DFT results

When ZnCdO2 (R3m) is calculated with GGA-PBEsol (remark: without LO-TO splitting), the highest optical phonon frequency at Γ is 556 cm^-1.

When Zn3HgSe2Te2 (R3m) (+1% uniaxial strain along [1-100]) is calculated with CAM-B3LYP+SOC, the theoretical smallest direct gap is 2.425 eV, the strain-induced change in total energy is 0.547 meV per atom and the applied uniaxial stress (σ > 0 for tension) is 0.653 GPa.

When hexagonal Pd2Ge is calculated with HSE (remark: without LO-TO splitting), the highest optical phonon frequency at Γ is 240 cm^-1.

When MoPt2-type Ni2Cr is calculated with LDA, the formation enthalpy is -0.06 eV/atom.

We ran vdW-DF on stannite SnCoAg2S4 (-0.8% biaxial strain in the (100) plane) and found that its largest local spin magnetic moment μ_spin is 2.246 μB.

When BiK2LiCl6 (R3) is calculated with GGA-PBEsol, the elastic modulus C13 is 13.95 GPa, the elastic modulus C33 is 20.95 GPa, the elastic modulus C44 is 6.42 GPa, the isotropic Poisson ratio (VRH) is 0.352, the vL (polycrystal) is 3.044 km s⁻¹ and the transverse acoustic velocity vT in polycrystalline form is 1.455 km s⁻¹.

We ran GGA-PBEsol on titanium orthosilicate (TiSiO4) (Cmmm) (at 5 GPa) and found that its atomic volume is 8.9 Å3/atom.

When Bi3Ga2AlRb3H3 (R3) is calculated with TASK, the electron effective mass m* is 0.06 m₀.

When GaInNAs (Pm) is calculated with r²SCAN, the formation enthalpy is -0.05 eV/atom.

When hcp Ag (P63/mmc) (+1.5% shear strain between [11-20] and [0001]) is calculated with r²SCAN, the average nearest-neighbor distance is 2.886 Å, the minimum first-shell coordination distance d_min of Ag is 2.886 Å and the maximum distance from Ag to its first-shell neighbors is 2.938 Å.

When Zn7Mo (Fm-3m) is calculated with GGA-PBEsol, the atomic volume is 14.1 Å3/atom.

When Cs3SO4Cl (P-43m) is calculated with HSE06+BSE, the binding energy E_bind of the lowest momentum-direct exciton is 1.299 eV and the index of refraction at 589 nm (excitons included) is 1.630.